DFT results

Formula & Case & Method & Remark & Adsorption energy E_ads (negative = exothermic) [eV] \\
\hline
(2,4-dimethylpentadienyl)(ethylcyclopentadienyl)ruthenium adsorbed on amorphous SiO2 with 4.1 Si-CH3 per nm² & 0.69 intact molecules per nm² & RPBE-D3//r2SCAN+rVV10 & not checked against measurements; one small patch, and a learned potential made the glass & -0.72 \\